Calculations on a Se-for-Br substitution (site 1 of 2) in Sc$_7$CoBr$_{12}$ in R$\bar{3}$ (4.17% Se substitution) with DFT (PBEsol) yield a computed HOMO-LUMO gap of 0.000 eV. With r2SCAN+rVV10, we obtain for a C-for-N substitution (site 1 of 4) in Sc$_6$GaN$_7$ in I4/mmm (14.3% C substitution) a computed HOMO-LUMO gap of 0.000 eV.